Within PET-MAD-S 1.6 (machine-learned potential), BiSbTe4 (P-6m2) is found to have a V/N of 32.8 Å³/atom.

A free-standing 2D crystal of SnO was studied in PBE, where its calculated E<sub>g</sub>^dir equals 3.061 eV.

Within PBE, W<sub>2</sub>MoO<sub>9</sub> (P4/mmm, #123) is found to have a V/N of 14.0 Å³/atom.

Within LDA, cubic perovskite CsCdF3 (Pm-3m, no. 221) (+2% isotropic strain within the (111) plane) is found to have a V/N of 17.2 Å³/atom.